DFT results

| Crystal | Space group | Method | Single-crystal elastic constant C44 [GPa] | Poisson's ratio (Voigt–Reuss–Hill average) | Longitudinal acoustic velocity (polycrystalline average) [km/s] | Isotropic aggregate VS [km/s] | θD^el [K] |
|---|---|---|---|---|---|---|---|
| Al2MnW | P4/mmm, No. 123 | PET-OMat-S (machine-learned potential) | 107.4 | 0.276 | 5.279 | 2.937 | 399.1 |